DFT results

Task: estimate the r2SCAN ΔSCF result for an In atom (neighbours O at 2.12, 2.17, 2.17, 2.22, 2.26 and 2.27 Å; nearest metal Ga at 2.97 Å) in amorphous InGaZnO4 (defect-free, quenched sample 8) (remark: not checked against measurements; a learned potential made the glass).
Answer: core-level In 3d binding-energy shift (relative to its element's mean in the defect-free film) 0.30 eV